Calculations on a neutral Cd-on-Zn antisite defect (Cd_Zn) (site 5 of 5) in ordered Cd0.375Zn0.625Te in R3m (48-atom cell, chemical potentials of the pure elements) with hybrid DFT (HSE06) yield a defect formation energy of 0.02 eV. Calculations on a neutral Ga-on-Pd antisite defect (Ga_Pd) (site 5 of 5) in VPd14Ga in P4/mmm (32-atom cell, chemical potentials of the pure elements) with DFT (r2SCAN) yield a defect formation energy of -1.74 eV. With SG4, we obtain for a neutral S-on-Te antisite (site 2 of 3) in Sn4S5Te3 in Pm (24-atom cell, from the pure elements) (remark: doubtful: it includes the strain energy of another functional's geometry) a defect formation energy of -0.55 eV. With DFT (r2SCAN), we obtain for a neutral native Si interstitial (Si_i) in BaPd6Si4 in P-6m2 (33-atom cell, chemical potentials of the pure elements) a defect formation energy of 2.03 eV.